First-principles data

The (110) surface of B4CO4 (space group #82) (16.1 Å film) was studied in r2SCAN+D4, where its CBM depth below vacuum equals 2.43 eV.

The (010) surface of SrZnO2 (space group Pnma) (8.3 Å film) was studied in r2SCAN+D4, where its CBM depth below vacuum equals 2.27 eV.

The (11-20) surface of CsIF6 (space group #148) (8.1 Å film) was studied in hybrid DFT (HSE06), where its CBM depth below vacuum equals 2.58 eV.

The (010) surface of Sr2PdO4 (space group #55) (4.9 Å film) was studied in HISS+SOC, where its CBM depth below vacuum equals 2.27 eV.